Calculations on ordered W$_{0.5}$Mo$_{0.5}$B (I4$_{1}$md) with DFT (LDA) yield a net magnetic moment μ of 0.00 μB/atom.
Calculations on K$_{5}$Au$_{3}$Hf$_{4}$O$_{12}$ (C2/m) with DFT (r2SCAN) yield a G-modulus of 43 GPa and a Young's modulus of elasticity of 112 GPa.
With DFT (r2SCAN), we obtain for NaSrSbO$_{4}$ (P2$_{1}$/c) a theoretical VBM–CBM gap of 3.29 eV.
With DFT (r2SCAN), we obtain for perovskite CdVO$_{3}$ a theoretical VBM–CBM gap of 0.00 eV.
Calculations on Sr$_{3}$GaO (Imma) with DFT (r2SCAN) yield a highest magnetic moment on any atom of 0.21 μB, a magnetization of 0.00 T, an unsigned degree of spin polarisation at E$_{F}$ of 0.00 % and an energy of the lowest non-ferromagnetic order relative to the ferromagnetic state of -21 meV per magnetic atom.
Calculations on the (001) surface of MgNi26Pd2In8Ga3N8 (Pm) with DFT (r2SCAN) (remark: on the NiIn2 side of (001), C next to Ni, O to In and Ni) yield a DFT-r2SCAN reaction barrier for CO$_{2}$ dissociation from the adsorbed molecular precursor of 0.88 eV, a dissociative adsorption barrier of gas-phase CO$_{2}$ (r2SCAN) of 0.80 eV, an energy of dissociatively adsorbed CO$_{2}$ with adjacent fragments, using the r²SCAN functional of -0.11 eV and a transition-state energy E$_{TS}$ for dissociative adsorption of CO$_{2}$ (r²SCAN) of 0.80 eV.
With DFT (r2SCAN), we obtain for the KNbO$_{2}$ (0001) surface (P$\bar{6}$m2) (remark: may be polar) a surface energy per unit area of 2.00 J/m2.
Calculations on Ac$_{5}$Sc$_{2}$Nb$_{3}$Te$_{5}$ (I4/mmm) with r2SCAN+rVV10 yield a mean atomic volume of 31.3 Å3/atom.